rhombohedral lithium barium niobium oxide (LiBa5Nb4O15) (R-3m), neutral vacant oxygen site (Va_O) (site 1 of 3), supercell of 25 atoms
functional: PBEsol+DMFT
maximum dynamically screened moment of a d shell in the paramagnetic state: 0.423 μB
max. d-shell μ_inst: 1.521 μB

FeCu2Al4 (R-3m)
functional: PBEsol+DMFT
maximum dynamically screened moment of a d shell in the paramagnetic state: 0.398 μB
max. d-shell μ_inst: 1.660 μB
quasiparticle mass enhancement: 1.361

RuFeP2 (Pmc21), neutral P-on-Ru antisite, 32-atom cell
functional: PBEsol+DMFT
maximum dynamically screened moment of a d shell in the paramagnetic state: 0.298 μB
max. d-shell μ_inst: 1.659 μB

orthorhombic SrCo2GeN (Cmcm)
functional: PBEsol+DMFT
maximum dynamically screened moment of a d shell in the paramagnetic state: 0.238 μB
max. d-shell μ_inst: 1.501 μB
quasiparticle mass enhancement: 1.467

VFeIrPt (Pmmm), Os substituting for Fe, 1 in 8
functional: PBEsol+DMFT
maximum dynamically screened moment of a d shell in the paramagnetic state: 1.398 μB
max. d-shell μ_inst: 2.227 μB

tetragonal ScTi2Fe3 intermetallic (P4/mmm), (101) surface plane, 11.2 Å thick
functional: PBEsol+DMFT
maximum dynamically screened moment of a d shell in the paramagnetic state: 2.295 μB
max. d-shell μ_inst: 2.590 μB

orthorhombic Fe3Ni intermetallic (Immm)
functional: PBEsol+DMFT
maximum dynamically screened moment of a d shell in the paramagnetic state: 1.974 μB
max. d-shell μ_inst: 2.442 μB

orthorhombic Nb5Si2P (Fmmm), neutral phosphorus-on-silicon antisite defect (P_Si), supercell of 32 atoms
functional: PBEsol+DMFT
maximum dynamically screened moment of a d shell in the paramagnetic state: 0.111 μB
max. d-shell μ_inst: 1.722 μB

cubic cesium indium chromium bromide (Cs2InCrBr6) (Fm-3m), neutral oxygen at an interstitial site (O_i), supercell of 30 atoms
functional: PBEsol+DMFT
remark: not the ground state
maximum dynamically screened moment of a d shell in the paramagnetic state: 4.058 μB
max. d-shell μ_inst: 4.127 μB

Cu2CdSnTe4 (I-42m), Mn substituting for Cu, 25% Mn
functional: PBEsol+DMFT
maximum dynamically screened moment of a d shell in the paramagnetic state: 4.782 μB
max. d-shell μ_inst: 4.806 μB

Cr2Ir2C (C2/m)
functional: PBEsol+DMFT
maximum dynamically screened moment of a d shell in the paramagnetic state: 0.213 μB
max. d-shell μ_inst: 1.887 μB
quasiparticle mass enhancement: 1.160

Ti2Te (I4/mmm), neutral Te vacancy, 27-atom cell
functional: PBEsol+DMFT
maximum dynamically screened moment of a d shell in the paramagnetic state: 0.321 μB
max. d-shell μ_inst: 1.712 μB